Simulation summary

Formula, Symmetry, System, Functional, Mean distance to the closest neighbouring atom [Å], Distance between the top and bottom atomic planes of the slab [Å], Shortest nearest-neighbor distance [Å]
Ag2HgGeSSe3, Cm, "(010) surface, 4.1 Å film", HSE06, 2.335, 4.182, 2.258
AsScSr, "P4/nmm, #129", "(100) face, 10.6 Å film", r2SCAN, 2.877, 8.990, 2.639